Calculated properties

B3LYP-D4/C-PCM with 12 explicit outer waters run on aqueous [WO2(H2PO4)(OH)(H2O)2] complex, octahedral, singlet, ligand bound by 1 phosphoryl O, protonated at phosphoryl O ×2; ligand, in any protonation state: phosphate finished: W–O(ligand phosphoryl) bond distance (mean) = 2.003 Å, mean W–O(oxido) bond length = 1.744 Å, average W–O distance to the hydroxo ligands = 1.897 Å, d_avg(W–OH₂) = 2.274 Å, n_HB donated to outer-shell waters = 6, number of HOH···solute hydrogen bonds from the outer waters = 6
B3LYP-D4/C-PCM with 12 explicit outer waters run on [WO2(HPO4)(OH)2(H2O)]2− in water, octahedral, singlet, ligand bound by 1 phosphoryl O, protonated at phosphoryl O; ligand, in any protonation state: phosphate finished: W–O(ligand phosphoryl) bond distance (mean) = 2.120 Å, mean W–O(oxido) bond length = 1.757 Å, average W–O distance to the hydroxo ligands = 1.959 Å, d_avg(W–OH₂) = 2.356 Å, n_HB donated to outer-shell waters = 3, number of HOH···solute hydrogen bonds from the outer waters = 10